DFT results

compound & space group & method & result \\
\hline
HfCoIn & #63 & DFT (r2SCAN) & d ln M/d ln V 2.01; B 99.2 GPa \\
KCuHfS3 & Cmcm & DFT (r2SCAN) & electron m* (∥ a) 0.27 m0; electron effective mass along the c axis 4.2 m0; electron effective mass along the b axis 12 m0 \\
ZnVF6 & #12 & r2SCAN+U shifted to the HSE06 gap & n (λ = 589 nm, E at 49° to a) 1.59; n at 589 nm along the indicatrix axis 14° from the crystallographic c axis 1.62; RI at 589 nm (along b) 1.62 \\
Y2Pd4AlSi3 & #115 & DFT (r2SCAN) & formation energy -0.96 eV/atom \\
LaNiIn & C2/m & DFT (r2SCAN) & reflectance at a wavelength of 450 nm 51 %; reflectance at a wavelength of 550 nm 48 %; reflectance at a wavelength of 633 nm 52 %; reflectance at a wavelength of 650 nm 53 % \\
Cu3Au2Ga2 & #12 & DFT (r2SCAN) & Cu 3d orbital occupancy per atom 9.8; copper 3d band centre (filled states only, Fermi level at zero) -3.29 eV; Au 5d orbital occupancy per atom 9.6; gold 5d band centre (filled states only, Fermi level at zero) -5.31 eV; Ga 4s orbital occupancy per atom 1.4; gallium 4s band centre (filled states only, Fermi level at zero) -7.00 eV \\
BaNi2In3 & #63 & DFT (r2SCAN) & In 5p orbital occupancy per atom 2.5; indium 5p band centre (filled states only, Fermi level at zero) -2.84 eV \\
Y2Ir3Si5 & #72 & DFT (r2SCAN) & CIELAB lightness 69; a* (CIELAB colour) 4; CIELAB b* 0.00; CIELAB chroma C* 4 \\